3R-molybdenum disulfide, two-dimensional structure, 1 layer by GLLB-SC -> calculated smallest valence-to-conduction band gap at the same k-point 2.312 eV
ordered Ga0.5Al0.5P0.5Sb0.5 (P3m1) by PBEsol -> lattice parameter a 4.087 angstrom, unit-cell parameter c 6.778 angstrom